According to DFT-LDA, Ta₂W₇ in P3̄m1 has an electronic density of states near the Fermi level (within about 0.2 eV) of 0.360 states/eV per atom.
At the DFT (PBEsol) level, Al₂Ni₃As in R3̄m (on the lattice of Mg2Ni3As) (remark: doubtful: the average over energy may be far from the value at the Fermi level itself, and can even change the other way) shows an electronic density of states near the Fermi level (within about 0.2 eV) of 0.532 states/eV per atom.
According to HSEsol+SOC, ZrGe₂ in Fddd has an electronic density of states near the Fermi level (within about 0.2 eV) of 0.259 states/eV per atom.
According to SCAN, YScGa in P4/nmm (on the lattice of YScSn) has an electronic density of states near the Fermi level (within about 0.2 eV) of 1.176 states/eV per atom.
At the HSE06 hybrid DFT level, WAg₃ in Pmmm shows an electronic density of states near the Fermi level (within about 0.2 eV) of 0.349 states/eV per atom, an average Fermi velocity of 6.150 10⁵ m/s, a GH of 45.14 GPa, a Hill-averaged Young's modulus of 121.8 GPa, a ν (Hill average) of 0.348 and a longitudinal wave velocity of the polycrystalline aggregate of 3.951 km s⁻¹.
According to HSE06 hybrid DFT, TiAuZnSn in Pmmm has an electronic density of states near the Fermi level (within about 0.2 eV) of 0.341 states/eV per atom, an average Fermi velocity of 5.969 10⁵ m/s, a GH of 50.52 GPa, a Hill-averaged Young's modulus of 132.6 GPa, a ν (Hill average) of 0.313 and a longitudinal wave velocity of the polycrystalline aggregate of 4.265 km s⁻¹.
At the DFT-LDA level, TaTiSi4 in C2/m (on the lattice of ZrTiSi4) shows an electronic density of states near the Fermi level (within about 0.2 eV) of 0.431 states/eV per atom.
At the optB88-vdW level, YPt₂NiB in P4/mmm shows an electronic density of states near the Fermi level (within about 0.2 eV) of 0.638 states/eV per atom.
According to HSE06 hybrid DFT, BaSc₂AgZn in I4mm has an electronic density of states near the Fermi level (within about 0.2 eV) of 0.989 states/eV per atom, a GH of 14.66 GPa, a Hill-averaged Young's modulus of 38.93 GPa, an elastic stiffness constant C11 of 68.69 GPa, an elastic stiffness constant C12 of 27.77 GPa and an elastic stiffness constant C13 of 28.71 GPa.
At the r²SCAN+SOC level, NbNi₂ in Immm shows an electronic density of states near the Fermi level (within about 0.2 eV) of 0.690 states/eV per atom.
According to AM05, AgAuSn in F4̄3m has an electronic density of states near the Fermi level (within about 0.2 eV) of 0.365 states/eV per atom, an average Fermi velocity of 11.26 10⁵ m/s, an elastic stiffness constant C11 of 102.9 GPa, an elastic stiffness constant C12 of 90.24 GPa and an elastic stiffness constant C44 of 9.79 GPa.
At the DFT (PBEsol) level, Ta₂NbIr in P4₂/mmc shows an electronic density of states near the Fermi level (within about 0.2 eV) of 0.524 states/eV per atom, a GH of 124.2 GPa, a Hill-averaged Young's modulus of 320.5 GPa, an elastic stiffness constant C11 of 503.0 GPa, an elastic stiffness constant C12 of 126.3 GPa and an elastic stiffness constant C13 of 134.5 GPa.
According to HSE06 hybrid DFT, AgInSn in R3̄m (on the lattice of AgAuSn) has an electronic density of states near the Fermi level (within about 0.2 eV) of 0.356 states/eV per atom.
At the LDA (VWN) level, TiN in P6̄m2 shows an electronic density of states near the Fermi level (within about 0.2 eV) of 1.002 states/eV per atom, an average Fermi velocity of 2.274 10⁵ m/s and a largest atomic spin magnetic moment of 0.000 μB.
According to HSE06 hybrid DFT, Pd2SiGe2 in Cm has an electronic density of states near the Fermi level (within about 0.2 eV) of 0.309 states/eV per atom.
According to AM05, Nb₃C₂ in P4/mbm has an electronic density of states near the Fermi level (within about 0.2 eV) of 0.437 states/eV per atom.